Computed values

formula, symmetry, case, functional, remark, result
(101) face of α-cristobalite (SiO₂) bearing 4.9 single silanols (≡Si–OH) per square nanometre, -, "reaction O-Si(OEt)3* + H → O-Si(OEt)2(OCHMe)* + H2 (hydrogen abstraction by a radical; following O-H* + Si(OEt)4 → O-Si(OEt)3* + EtOH; the grafted Si is bonded to one O of the surface), 1.63 nm² surface cell", HSE06-D3(BJ)//r²SCAN+rVV10, -, slab LUMO energy relative to vacuum after the reaction step (any gaseous product removed) -1.25 eV
the gas-phase reaction TaCl4(NMe2) → TaHCl4 + MeN=CH2, -, -, transition-state theory on CCSD(T)//PBE0-D3(BJ), not checked against measurements; the saddle lies below the separated products, "log10 of the first-order rate coefficient at the high-pressure limit, in s⁻¹, at 200 °C -7.4; log10 of the first-order rate coefficient at the high-pressure limit, in s⁻¹, at 300 °C -3.9; log10 of the first-order rate coefficient at the high-pressure limit, in s⁻¹, at 400 °C -1.4"
hydrolytic cleavage of the Si-C bond in aqueous Si(CH₃)₃-CH₃ (a cluster representing a low-k OSG dielectric), -, "3 further explicit waters, in pure water, dissociative path", ωB97M-V/C-PCM//B3LYP-D4, this method missed its lab check, "reactant-complex free energy at 25 °C, referenced to the free reactants 30.2 kJ/mol; Gibbs energy of the first transition state relative to the separated reactants (Si-C breaks and H transfer, 25 °C) 231.4 kJ/mol; ΔG(separated reactants → intermediate) for bond cleavage without replacement at 25 °C 231.4 kJ/mol; Gibbs free energy of the product complex relative to the separated reactants at 25 °C -72.3 kJ/mol"
gas-phase electron-impact dissociative ionization e + SiFClBr → SiFBr⁺ + Cl + 2e, -, -, B2GP-PLYP-D3(BJ)//ωB97X-D3(BJ), not checked against measurements, thermochemical reaction threshold ΔE(0 K) 12.52 eV
amorphous In-Ga-Zn oxide (In:Ga:Zn = 3:1:2), -, "Ga atom (bonded to 5 O; to 4 O without the defect; 3.33 Å from the defect) at an O vacancy holding one H (charge +1; as H on metal; the missing O was bonded to 4 In; nearest metals In at 2.0 Å, In at 2.3 Å, In at 2.4 Å, In at 2.4 Å and In at 3.4 Å)", r2SCAN, "not checked against measurements; a learned potential made the glass; the structure isn't a minimum in HSE06; includes a lasting rearrangement of the glass; without the cell's charged background, about 0.2 eV higher per unit of positive charge; with the core hole its sign may differ", "ΔE_B(Ga 1s, initial state) with respect to the pristine-film Ga average 0.04 eV; initial-state contribution to the Ga 1s binding energy shift, referenced to the same atom with no defect present 0.11 eV"
gas-phase reaction PH2(OtBu) → PH2 + OtBu, -, -, a collision-limit estimate on ωB97M-V//PBE0-D3(BJ), not checked against measurements, upper limit of log10 k∞ (k∞ in s⁻¹) at 200 °C -17.7; upper limit of log10 k∞ (k∞ in s⁻¹) at 300 °C -11.3; upper limit of log10 k∞ (k∞ in s⁻¹) at 400 °C -6.8
clean GaN(101̄0) with its in-plane lattice constants changed by +3.0%, -, "reaction Ga(CH3)3(g) → Ga(CH3)2* + CH3* (dissociative adsorption; Ga(CH3)2 goes to the N atom and CH3 to the Ga atom) at two bonded surface atoms (bare Ga and bare N), surface cell area 1.40 nm²", r²SCAN+rVV10, -, zero-point energy correction to the adsorption energy before reaction 0.02 eV; ZPE(product) − ZPE(separated reactants) 0.06 eV
C, Fd-3m, "in biaxial tension in (100), equal strains in the plane, free along its normal", PBEsol, not checked against measurements, theoretical strength σ_th under biaxial loading (first maximum of true stress vs. strain) 115.3 GPa; in-plane equibiaxial strain ΔL/L_0 at the stress peak 26 %
gas-phase ligand exchange Rh(hfac)(CO)2 + Al(CH3)3 → Rh(CH3)(CO)2 + Al(hfac)(CH3)2, -, hfac: hexafluoroacetylacetonate, PW6B95-D3(BJ) on a saddle from the learned potential OrbMol-v2, not checked against measurements; DFT didn't confirm this saddle, "TS electronic energy relative to the isolated reactants (singlet surface, step 2 of 2) -81.4 kJ/mol"
amorphous InGaO_x (In/Ga = 3/1), -, "O atom (bonded to 4 In; 3.06 Å from the defect) at interstitial H (charge -1; as a hydroxyl; nearest metals In at 2.6 Å, In at 2.6 Å, In at 2.6 Å, In at 2.8 Å and In at 3.1 Å)", r2SCAN, "such values missed their lab check; a learned potential made the glass; it may ionize in a larger cell; metals trap two of the electrons, and in HSE06 such forms are almost never as stable as charge +1; includes a lasting rearrangement of the glass", ¹⁷O NMR quadrupolar coupling parameter C_Q -1.87 MHz; quadrupole asymmetry parameter η 0.64
Rh(111) (clean surface), -, "C atom (in C6H18HfN3; bonded to 3 H and N; C-N 1.47 Å; one of 5 alike) of the adsorbed product of the step Hf(NMe2)4 → Hf(NMe2)3* + NMe2*, adsorbed at an areal density of 1.01/nm²", r²SCAN on r²SCAN+rVV10 geometries, the product may have lower forms, "ground-state partial charge on C from Bader analysis 0.30 e; C Bader charge (core-hole state, incl. hole charge) -0.80 e; ΔN_Bader of the adsorbate (core-hole state minus ground state, overestimates charge transfer) 0.61; peak-to-peak variation of the initial-state carbon 1s shift among like atoms 0.09 eV"
amorphous InGaO_x (In/Ga = 1/1), -, "O atom (neighbours Ga at 1.84 Å (which has 4 O), Ga at 1.85 Å (4 O), In at 2.39 Å (4 O); 3.16 Å from the defect) at an O vacancy holding one H (charge -1; as H on metal; the missing O was bonded to 3 In; nearest metals In at 1.6 Å, In at 2.1 Å, Ga at 3.1 Å, In at 3.5 Å and In at 3.6 Å)", r2SCAN, "such values missed their lab check; a learned potential made the glass; it may ionize in a larger cell; metals trap two of the electrons, and in HSE06 such forms are almost never as stable as charge +1", ¹⁷O NMR quadrupolar coupling parameter C_Q 5.05 MHz; quadrupole asymmetry parameter η 0.32